At the PBE level, one-dimensional long-period superstructure PdCu₃ (space group No. 123) shows a density of states within about 0.4 eV of the Fermi level of 0.300 states/eV per atom.